First-principles data

[r2SCAN] Zr12Au4C9Bi6 [P31m]: ΔEf = -0.7 eV atom⁻¹
[r2SCAN] KNaLaTaO5 [P4/nmm]: ΔEf = -3.0 eV atom⁻¹
[r2SCANh] TiGe23N32 [C2/m]: ΔEf = -0.1 eV atom⁻¹
[r2SCAN+rVV10] K47Mg8Hg2I63 [Pmm2]: ΔEf = -1.5 eV atom⁻¹
[HSE06] Be2B2O5 [P2_1]: ΔEf = -2.6 eV atom⁻¹
[r2SCAN] Mg3B2O2 [R-3m]: ΔEf = -1.7 eV atom⁻¹
[r2SCAN] Mg7Hg8TcSe8S8 [R3m]: ΔEf = -0.8 eV atom⁻¹
[r2SCAN] TiZnGe [I4/mmm]: ΔEf = -0.4 eV atom⁻¹
[r2SCAN+U] Li4Ni(PO4)2 [P2_1/c]: ΔEf = -2.4 eV atom⁻¹
[r2SCAN] ScTi3Ni3Pt9 [C2/m]: ΔEf = -0.9 eV atom⁻¹
[r2SCAN] V7Mn6Fe2 [P2/m]: ΔEf = 0.0 eV atom⁻¹
[r2SCAN] Zn4Ti3Ge3O16 [R32]: ΔEf = -2.3 eV atom⁻¹
[HSE06+D3] Ti6SiS14 [R-3]: ΔEf = -1.3 eV atom⁻¹
[r2SCAN] Nb4N5 [P6_3/mmc], treated as non-magnetic: ΔEf = -1.1 eV atom⁻¹
[r2SCAN+U] K2BaV2(PO4)4 [P-1]: ΔEf = -2.7 eV atom⁻¹
[HSE06] lithium iron dioxide [Pnma]: ΔEf = -1.9 eV atom⁻¹ [experimental value: LiFeO2 (cubic, Fm-3m): formation enthalpy = -769 kJ/mol, or -1.993 eV/atom (298 K)]
[r2SCAN+U] CaNi3O6 [P6_322]: ΔEf = -1.4 eV atom⁻¹
[r2SCAN+rVV10] MgBe12C5N2 [P-3m1]: ΔEf = -0.5 eV atom⁻¹
[r2SCAN] Li2Sc2Hf3N6 [R-3m]: ΔEf = -1.8 eV atom⁻¹
[PBEsol] Zr8AgAl2Pb4N4 [Pm]: ΔEf = -0.9 eV atom⁻¹
[HSE06] AgAlSi2O6 [C2/c]: ΔEf = -2.5 eV atom⁻¹
[r2SCANh] LaGaTe2 [P2_1/m]: ΔEf = -1.3 eV atom⁻¹
[r2SCAN] YBi2Cu3O3Se3 [Pmmn]: ΔEf = -1.2 eV atom⁻¹
[r2SCAN] Ti4GaN2 [Cmcm]: ΔEf = -1.4 eV atom⁻¹